DFT results

Mo3SSe3Te2, neutral molybdenum vacancy defect (VMo) (next to 2 S, 2 Se and 2 Te) in a sheet, 27 atoms per supercell | HSE06@PBE (remark: doubtful: the step to a band edge, which was taken from another method's bands, may not hold here) | conduction band minimum below the vacuum level 4.58 eV
LiNbO3-type LiTaO3, (11-20) facet, 10.3 Å thick film | GGA-PBE | conduction band minimum below the vacuum level 3.26 eV
CdHgTe2 [P3m1, No. 156], (11-20) facet, 6.9 Å thick film | HSE06 | conduction band minimum below the vacuum level 3.68 eV
HgTe [F-43m, No. 216], (1 1 0) facet, 11.5 Å thick film | PW91 | conduction band minimum below the vacuum level 4.33 eV [expt.: HgTe (F-43m): electron affinity = 5.5 eV]
Na4OBr2 [I4/mmm, No. 139], (0 0 1) facet, 21.8 Å thick film | LDA | conduction band minimum below the vacuum level 2.37 eV
Al4PAsSb2 [R3m, No. 160], (11-20) facet, 6.3 Å thick film | GGA-PBE | conduction band minimum below the vacuum level 4.94 eV
B2 KCl [Pm-3m], (110) surface, 7.9 Å film | PBE0@PBE | conduction band minimum below the vacuum level 0.76 eV [expt.: KCl (Fm-3m): electron affinity = 0.38 eV (single crystal, additively coloured crystal with K colloids, 300-450 C, assuming metal work function 2.2 eV, electronic conductivity temperature dependence)]
Ta2O5 [Cmmm, No. 65], (1 1 0) facet, 11.0 Å thick film | PBE0@PBE | conduction band minimum below the vacuum level 3.24 eV [expt.: Ta2O5 (phase not stated): electron affinity = 3.2 eV]
MoSeTe [P-3m1, No. 164], freestanding sheet, 2-layer stack | HSE06@PBE | conduction band minimum below the vacuum level 4.06 eV
Sr2CN2Cl2 [C2/m, No. 12], (1 0 0) facet, 4.8 Å thick film | HSE06@PBE | conduction band minimum below the vacuum level 1.41 eV
Ge2BiSbTe5 [Cm, No. 8], (0 1 0) facet, 6.2 Å thick film | HSE06 (remark: doubtful: differences from other cells or methods may come from unequal k-meshes, smearings or other settings) | conduction band minimum below the vacuum level 3.77 eV
epsilon-MoO3, freestanding sheet, number of layers: 1 | GGA-PBEsol | conduction band minimum below the vacuum level 6.70 eV [expt.: MoO3 (Pnma): electron affinity = 6.4 eV]
W3Se5S, freestanding sheet | BLYP (remark: doubtful) | conduction band minimum below the vacuum level 3.16 eV
PbBr2, freestanding sheet | GGA-PBEsol | conduction band minimum below the vacuum level 4.41 eV
NaMgAs [P4/nmm, No. 129], (0 0 1) facet, 21.6 Å thick film | GGA-PBE | conduction band minimum below the vacuum level 2.02 eV
MgTaNbO6 [P42nm], (100) surface, 9.5 Å film | HSE06@PBE | conduction band minimum below the vacuum level 4.33 eV